Computed values

The reaction [C6H4N3]* + Hf(NMe2)4 → NMe2* + [C6H4N3]Hf(NMe2)3 (Hf(NMe2)4 = tetrakis(dimethylamido)hafnium) at a full inhibitor layer of benzotriazole (bound by benzotriazole + OH* → C6H4N3* + H2O; 2.1 per nm²) on amorphous SiO2 with 4.1 OH per nm² (1.45 nm² cell, gas at 10 Pa) was studied in transition-state theory on rev-vdW-DF2//r2SCAN+rVV10 (remark: not checked against measurements; an unconfirmed saddle; one patch of a glass that a learned potential made; the slab has a lower form; with estimated vibrations), where its log10 of the rate constant of the reaction from the adsorbed state in s⁻¹ (250 °C) equals 0.8.
The reaction Ta(NtBu)(NMe2)3 → Ta(NtBu)(NMe2)2* + NMe2* (Ta(NtBu)(NMe2)3 = (tert-butylimido)tris(dimethylamido)tantalum) at a full inhibitor layer of (dimethylamino)trimethylsilane (bound by SiMe3(NMe2) → SiC5H14N* + ½ H2; 2.0 per nm²) on W (110), bare (supercell area 1.48 nm², p_gas = 10 Pa) was studied in transition-state theory on optB88-vdW//r2SCAN+rVV10 (remark: not checked against measurements; the inhibitors move aside, over an unknown barrier; with estimated vibrations), where its log10 of the rate constant of the reaction from the adsorbed state in s⁻¹ (250 °C) equals -16.4.
The reaction [C5H7O2]* + MoOF4 → F* + [C5H7O2]MoOF3 at a full inhibitor layer of acetylacetone (enol) (bound by Hacac + NH2* → C5H7O2* + NH3; 3.4 per nm²) on NH2/NH-terminated amorphous Si3N4 (4.3 NH2/nm², 4.3 NH/nm²) (supercell area 1.16 nm², p_gas = 10 Pa) was studied in transition-state theory on optB88-vdW//r2SCAN+rVV10 (remark: not checked against measurements; its edge-sharing tetrahedra may be unusually reactive; one patch of a glass that a learned potential made; the slab has a lower form; with estimated vibrations), where its log10 of the rate constant of the reaction from the adsorbed state in s⁻¹ (400 °C) equals -10.8.
The reaction [C2HN3]H* + RuO4 → [C2HN3]ORuO2(OH)* at a full inhibitor layer of 1,2,4-triazole (bound by triazole → C2H2N3* + ½ H2; 5.6 per nm²) on bare TiN(100) (1.78 nm² cell, gas at 10 Pa) was studied in transition-state theory on rev-vdW-DF2//r2SCAN+rVV10 (remark: not checked against measurements; with estimated vibrations), where its log10 of the rate constant of the reaction from the adsorbed state in s⁻¹ (250 °C) equals -3.2.
Within transition-state theory on optB88-vdW//r2SCAN+rVV10, the reaction RuCp2 → Ru(C5H5)* + C5H5* (RuCp2 = bis(cyclopentadienyl)ruthenium) on Ru(0001)-(2×2)-O (0.25 ML, hcp sites) (supercell area 1.01 nm², p_gas = 10 Pa) (remark: r2SCAN+rVV10 missed its lab check on sticking probabilities; the saddle covers only part of the step; with estimated vibrations) is found to have a log10 of the rate constant of the reaction from the adsorbed state in s⁻¹ (250 °C) of 4.7.
The reaction TiCl4 → TiCl3* + Cl* on a-HfO2 (6.7 OH/nm²) (supercell area 1.19 nm², p_gas = 10 Pa) was studied in transition-state theory on optB88-vdW//r2SCAN+rVV10 (remark: r2SCAN+rVV10 missed its lab check on sticking probabilities; a lower path may exist; a proton moves first, over the path's highest saddle; includes a surface proton's move; one patch of a glass that a learned potential made; other bonds change too; the adsorbed molecule has a nearly broken bond), where its log10 of the rate constant of the reaction from the adsorbed state in s⁻¹ (250 °C) equals 6.4.
Within transition-state theory on HSE06-D3(BJ)//r2SCAN+rVV10, the reaction MoOCl4 → MoOCl3* + Cl* on amorphous Al2O3 with a surface F density of 7.2 nm⁻² (supercell area 1.11 nm², p_gas = 10 Pa) (remark: r2SCAN+rVV10 missed its lab check on sticking probabilities; includes a rearrangement of the surface; one patch of a glass that a learned potential made; the slab has a lower form; with estimated vibrations) is found to have a log10 of the rate constant of the reaction from the adsorbed state in s⁻¹ (250 °C) of 7.8.
Within transition-state theory on ωB97M-V//r2SCAN+rVV10, the reaction O-H* + Ge2H6 → O-GeH3* + GeH4 on amorphous Si2N2O (1.7 NH2/nm², 3.4 OH/nm², 3.4 NH/nm²) (supercell area 1.18 nm², p_gas = 10 Pa) (remark: r2SCAN+rVV10 missed its lab check on sticking probabilities; a lower path may exist; its edge-sharing tetrahedra may be unusually reactive; one patch of a glass that a learned potential made; the saddle may be that of another motion; the slab has a lower form; with estimated vibrations) is found to have a log10 of the rate constant of the reaction from the adsorbed state in s⁻¹ (250 °C) of -5.2.
The reaction EtOH → OEt* + H* (by O-H scission; EtOH = ethanol) on a-Ta2O5 (4.7 OH/nm²) (supercell area 1.27 nm², p_gas = 10 Pa) was studied in transition-state theory on HSE06-D3(BJ)//r2SCAN+rVV10 (remark: r2SCAN+rVV10 missed its lab check on sticking probabilities; a lower path may exist; one patch of a glass that a learned potential made; the slab has a lower form; with estimated vibrations), where its log10 of the rate constant of the reaction from the adsorbed state in s⁻¹ (250 °C) equals 6.1.
Within transition-state theory on optB88-vdW//r2SCAN+rVV10, the reaction Ru(tmm)(CO)3 → Ru(tmm)(CO)2* + CO* (Ru(tmm)(CO)3 = tricarbonyl(trimethylenemethane)ruthenium) at a full inhibitor layer of methanethiol (bound by MeSH → CH3S* + ½ H2; 6.1 per nm²), less one molecule per cell, on Cu (111), bare (supercell area 1.48 nm², p_gas = 10 Pa) (remark: not checked against measurements; a spectator ligand has slipped on or left its metal; an unconfirmed saddle; the inhibitors move aside, over an unknown barrier; the top may be a constrained point on the way into the layer; with estimated vibrations) is found to have a log10 of the rate constant of the reaction from the adsorbed state in s⁻¹ (250 °C) of -6.7.
The reaction SiH3Me → SiH2Me* + H* (opening one of the surface's Si-Si bonds; SiH3Me = methylsilane) on H/Si(110) (1 H on each first-layer Si) (supercell area 1.25 nm², p_gas = 10 Pa) was studied in transition-state theory on optB88-vdW//r2SCAN+rVV10 (remark: r2SCAN+rVV10 missed its lab check on sticking probabilities; with estimated vibrations), where its log10 of the rate constant of the reaction from the adsorbed state in s⁻¹ (250 °C) equals -13.2.
The reaction O-H* + Hf(MeCp)2Me(OMe) → O-Hf(MeCp)2(OMe)* + CH4 (Hf(MeCp)2Me(OMe) = methoxo(methyl)bis(methylcyclopentadienyl)hafnium) on Cu2O(100) slab with 5.6 bridge-bonded OH per nm² (native Cu oxide model) (supercell area 1.43 nm², p_gas = 10 Pa) was studied in transition-state theory on optB88-vdW//r2SCAN+rVV10 (remark: r2SCAN+rVV10 missed its lab check on sticking probabilities; with estimated vibrations), where its log10 of the rate constant of the reaction from the adsorbed state in s⁻¹ (250 °C) equals 3.5.
Within transition-state theory on optB88-vdW//r2SCAN+rVV10, the reaction hexyne → C6H10* (in which its C bonds to the surface's O; hexyne = 3-hexyne) on hydroxylated monoclinic ZrO2(-111) facet bearing 4.5 bridging OH groups per square nanometer (supercell area 1.33 nm², p_gas = 10 Pa) (remark: r2SCAN+rVV10 missed its lab check on sticking probabilities; with estimated vibrations) is found to have a log10 of the rate constant of the reaction from the adsorbed state in s⁻¹ (250 °C) of -0.9.
The reaction HfCp2Me2 → Hf(C5H5)2Me* + Me* (HfCp2Me2 = bis(cyclopentadienyl)dimethylhafnium) on a-WO3 with 4.1 OH/nm² (W native oxide model) (supercell area 1.46 nm², p_gas = 10 Pa) was studied in transition-state theory on HSE06-D3(BJ)//r2SCAN+rVV10 (remark: r2SCAN+rVV10 missed its lab check on sticking probabilities; one patch of a glass that a learned potential made; with estimated vibrations), where its log10 of the rate constant of the reaction from the adsorbed state in s⁻¹ (250 °C) equals 8.3.